| Crystal | Symmetry | Case | Functional | Remark | Result |
|---|---|---|---|---|---|
| (100)-oriented TaN surface | Fm-3m | one face of the 15.4 Å slab cut with a step profile, in-plane cell lengths 3.11 and 6.22 Å, Ta lying 2.33 Å inward of that face's outermost atom | r2SCAN meta-GGA | in r2SCAN the structure is unstable, or nearly so, even before it's strained; may depend on the slab's thickness; r2SCAN probably overstates the clean faces' magnetism; the clean faces are a reconstruction, which may need heat to form; the slab has begun to turn into another phase | net Bader charge 1.10 e; minimum Ta-N distance 2.213 Å |
| •N≡Ga3 dangling bond with an added H, near the interface of HfO2 on GaN(0001) | - | 1.3 Å into the GaN from its (000-1) nitrogen-face interface with HfO2 (interface 2) | r2SCAN meta-GGA | one site in one model; a lower structure may be missing; not checked against measurements | H binding energy, interstitial reference 5.1 Å into the GaN (positive = bound), EF at the GaN midgap 2.55 eV; H trapping energy relative to the H interstitial 5.1 Å into GaN (positive = bound), EF = EC of GaN 2.55 eV |